Simulation summary

Crystal & Case & Functional & Remark & Binding energy of occupied level 26 counted down from the HOMO, degenerate levels counted once [eV] & Binding energy of occupied level 27 counted down from the HOMO, degenerate levels counted once [eV] \\
\hline
gaseous InCl2(dmae) & name: dichloro(2-dimethylaminoethoxo)indium & G0W0@ωB97X-D3(BJ)//ωB97X-D3(BJ) & not checked against measurements & 29.8 & 30.5 \\